Simulation summary

When an O atom (bonded to 4 In at 2.10 to 2.24 Å) in am-In₂O₃ (melt-quench model no. 7, without defects) is calculated with HSE06 on r2SCAN geometries (remark: such values missed their lab check; a learned potential made the glass), the ¹⁷O QCC (C_Q) is 2.45 MHz.
We ran rev-vdW-DF2 on the reaction IrCl(CO)3* → IrCl(CO)2* + CO* on Al/Ir-terminated IrAl(110) precovered with 3.9 C2H5 per nm² (1.02 nm² cell) and found that its breaking Ir-C bond distance at the TS is 2.51 angstrom, its absolute value of the transition-state imaginary frequency, frozen slab is 130 cm-1, its q_ads(TS), net Bader charge is -1.22 e and its ΔE_ZPE‡ for the forward reaction is -0.02 eV.
We ran transition-state theory on HSE06-D3(BJ)//r2SCAN+rVV10 with a ωB97M-V cluster correction on the etch step (*CH2)2(*O)SiF + H(g) → (*CH2)2SiF• + *OH (H• breaking the Si-O back bond, from the O side; CH2 in place of two of the site's O neighbours) on α-cristobalite SiO2(101) with 4.9 single silanols per nm² (1.63 nm² cell) (remark: r2SCAN+rVV10 missed its lab check on barriers; a lower path may exist; semilocal DFT tends to lower or remove radicals' barriers) and found that its log10 of the reaction rate per free site in s⁻¹ from the gas phase at 1 Torr and 25 °C is -29.1, its log10 of the reaction rate per free site in s⁻¹ from the gas phase at 1 Torr and 250 °C is -14.4 and its log10 of the reaction rate per free site in s⁻¹ from the gas phase at 1 Torr and 600 °C is -6.5.
When an ordered monolayer of the sulfonic acid C8H18O3S (R-SO3H → RSO3* + ½ H2, R = octyl) on bare Rh(111) surface is calculated with r2SCAN+rVV10 on rev-vdW-DF2 geometries (remark: not checked against measurements; a small difference, which magnifies errors), the energy change per molecule added on taking the packing density from 3.22 to 4.02 per nm² (negative if energy is released) is -2.3 eV and the energy change per molecule added on taking the packing density from 4.02 to 4.60 per nm² (negative if energy is released) is -2.0 eV.
When perovskite SrZrO₃ with 1 Zn_Zr and 2 Ta_Zr substitutions in 8 formula units (energetically most favorable arrangement found, stress-free cell (P1̄)) is calculated with r2SCAN+rVV10 (remark: not checked against measurements), the effective number of neighbours coordinating zinc is 5.9, the maximum zinc offset with respect to its site in the ideal structure is 0.00 angstrom, the average length of the bonds to tantalum is 1.987 angstrom, the shortest bond distance involving tantalum is 1.949 angstrom, the effective number of neighbours coordinating tantalum is 6 and the maximum tantalum offset with respect to its site in the ideal structure is 0.00 angstrom.
We ran RPBE on r2SCAN geometries on Bi migration by the vacancy mechanism in MoSi2 (space group I4/mmm) (on Si's site, paired with a vacancy of Si) (remark: not checked against measurements; may not be converged with the cell's size) and found that its solute–vacancy binding enthalpy at 0 K (positive when the pair is bound) is 1.11 eV.
When cleavage through a sheet of Cu on Al sites in the (111) plane of Al (space group Fm-3m) (3.63 Cu per nm² or 1 per 4 primitive cells of the plane, neutral cell, cut between atomic planes 2.30 Å apart, with Cu in the crystal before cleaving) is calculated with r²SCAN (remark: estimated from the stress that remains), the sheet-normal dilatation is -0.08 angstrom.
We ran LAK on r2SCAN geometries on F-43m GaSb with [Si_Sb] = 1.1×10²¹ cm⁻³ (6.25% of Sb sites) (non-SOC calculation, ordered array of charge-neutral dopants, undoped r2SCAN+rVV10 cell parameters) (remark: not checked against measurements) and found that its Fermi level penetration into the valence band (rigid bands of the pure host, same hole density) is 0.388 eV and its g(EF) of the undoped host in the rigid-band model at equal hole concentration is 4.7e+21 per eV per cm³.
We ran CCSD(T) with measured sublimation enthalpies on the reaction Ti(N(CH3)2)3Cp(g) + 6 H2(g) → Ti(s) + 3 HCN(g) + 8 CH4(g) and found that its ΔrH(298 K) is -0.51 eV.
We ran RPBE//rev-vdW-DF2 on the reaction C2H2* → 2 CH* on Al-terminated θ-CuAl2(001) precovered with 5.5 N per nm² (1.46 nm² surface supercell) (remark: the barrier may be too high, as the path starts above the reactants' lowest state; the surface itself rearranges; the layer rearranges into a higher form than its reference, and a lower one may exist) and found that its transition-state energy relative to that on the clean surface, both referenced to the gas phase is 0.15 eV.
When the band of the symmetric stretch of H bonded to Mo and Si (mixed with the antisymmetric stretch of H bonded to Mo and Si; 2 modes per cell) at the reacting site before the step SiH3* → SiH2* + H* (earlier: SiH4 dissociates at its bond to H) on bare Mo(110) (1.1 nm² cell) is calculated with PBEsol (remark: not checked against measurements), the absolute IR intensity A per cell (E-field perpendicular to the surface) is 15 km/mol.
When a substitutional Be impurity at the vanadium site in V₂N (space group #162) (chemical potentials bounded by the elemental phases or spontaneous vacancy formation, competing compounds not considered) is calculated with RPBE on r2SCAN geometries (remark: not checked against measurements), the defect formation energy of dissolved Be, V-rich chemical potentials, bulk Be reference is 1.71 eV and the defect formation energy of dissolved Be, N-rich chemical potentials, bulk Be reference is 0.44 eV.
When a Zn atom (bonded to 5 O; 2.46 Å from the defect) at interstitial H (charge -1; as a hydroxyl; nearest metals Zn at 2.2 Å, Ga at 2.5 Å, Zn at 2.5 Å, Zn at 2.7 Å and Ga at 3.0 Å) in a-Ga-Zn-O (cation ratio Ga:Zn = 1:1) is calculated with r²SCAN (remark: such values missed their lab check; a learned potential made the glass; metals trap two of the electrons), the ⁶⁷Zn NQCC (C_Q) is 12.5 MHz and the quadrupolar asymmetry parameter ηQ is 0.40.
When a surface Ge atom (bonded to 2 Si and Ge, and to Al of the adsorbate; 0.3 Å below the adsorbate-free surface's top heavy atom) beside intact adsorbed AlMe2Cl on Si₀.₅Ge₀.₅(100)-p(2×2) (clean, asymmetric-dimer model) (adsorbate coverage of 0.82 per nm²) is calculated with r2SCAN+rVV10 (remark: one random arrangement of the alloy; at best metastable, as a reacted form is lower), the d_min(Ge–Si) is 2.42 angstrom, the max. Ge-Si bond distance is 2.43 angstrom, the Ge–Ge bond length is 2.47 angstrom and the distance from surface Ge to the bonded Al atom of the adsorbate is 2.54 angstrom.
We ran HSE06 on polar orthorhombic (Pca21) Hf0.5Zr0.5O2 with Sc on 6.25% of the cation sites and P on 6.25% of the cation sites (stress-free, one quasi-random Hf14Zr14Sc2P2O64 cell) (remark: not checked against measurements) and found that its unit-cell dimension a is 5.259 angstrom, its b-axis lattice parameter is 5.015 angstrom and its c is 5.085 angstrom.
We ran HSE06 on r2SCAN geometries on a Zn atom (bonded to 4 O; 2.62 Å from the defect) at interstitial H (charge +1; as a hydroxyl; nearest metals Zn at 2.4 Å, Zn at 2.5 Å, Zn at 2.5 Å, Zn at 2.6 Å and In at 2.7 Å) in a-In-Zn-O (cation ratio In:Zn = 1:5) (remark: such values missed their lab check; a learned potential made the glass) and found that its ⁶⁷Zn NQCC (C_Q) is 30.8 MHz.